Simulation summary

- Ga₅RhZr₃ (space group P6̄2m): vdW-DF-cx (remark: doubtful: it includes the strain energy of another functional's geometry) formation enthalpy -0.7 eV atom⁻¹
- HfNbW2N4 (space group P3m1): r2SCAN meta-GGA formation enthalpy -0.7 eV atom⁻¹
- Cu₂YMg (space group Fm3̄m): SevenNet-l3i5 (machine-learned potential) min. optical phonon freq. at Γ (imag. as negative) 87.89 1/cm
- Fe2P-type NiCoP: MACE-MPA-0 (machine-learned potential) volume 11 Å³ per atom